Q: What does r2SCAN give for Mn$_7$ScS$_8$ [Fm-3m]?
A: The density is 4.10 g/cm³, the energy above competing phases is 70 meV/atom, the cohesive energy is 4.33 eV/atom and the states at Fermi level is 0.21 per eV per atom.